hydrogenated amorphous carbon (a-C:H) with 36% H (modelled as C96H54), reaction C=C + HBr → C(Br)-CH of one molecule with one C=C bond, at one 1.32 Å bond picked as typical, with the attacked C bonded to 3 C, and the double bond's other C to 3 C at angles of 116° and 126° to the bond
functional: r2SCAN+rVV10
remark: this method missed its lab check on reaction energies; the glass is a bond-switching model
ΔrE relative to the infinitely separated molecule and glass, negative if exoergic: 1.84 eV